DFT results

- orthorhombic Zn4Ba3Si4 (space group #71), neutral zinc vacancy (VZn) (3-fold site), 33-atom cell, from the pure elements: PET-OMAD-S (machine-learned potential) formation energy 1.2 eV
- tetragonal Ru5TaTi4 (space group #123): MACE-MPA-0 (machine-learned potential) bulk modulus 229 GPa
- Mg4Sc5Ni (space group P4/mmm), Cd substituting for Mg (site 1 of 2), 25% Cd: WC (remark: doubtful: a missing or small moment may come from starting with too little spin, or none) net spin moment of the cell 0.001 μB, largest spin moment on one atom 0.000 μB
- MgSn3Zn2O6 (space group Cm), neutral Mg-on-Zn antisite (site 1 of 2), 24-atom cell, from the pure elements: HSE06+D3(BJ) (remark: doubtful: it includes the strain energy of another functional's geometry) formation energy -2.3 eV
- monoclinic Ta3HfN6 (space group #11), neutral nitrogen vacancy (VN) (site 5 of 6), 40-atom cell, from the pure elements: r2SCAN formation energy 2.9 eV
- monoclinic ordered BiSbSe1.5Te1.5 (space group #12), neutral fluorine interstitial (F_i), 30-atom cell, from the pure elements: HSE06+D3(BJ) (remark: doubtful: it includes the strain energy of another functional's geometry) formation energy -1.9 eV
- orthorhombic AlLiSi2O6 (space group #21), germanium atom occupying an aluminum lattice site (GeAl), 1 in 4: PBEsol substitution energy 5.8 eV
- trigonal RhNaRb2Br6 (space group #164), neutral bromine vacancy (VBr), 30-atom cell: r2SCAN calculated widest gap near the Fermi level 1.231 eV, calculated gap between filled and empty levels 1.231 eV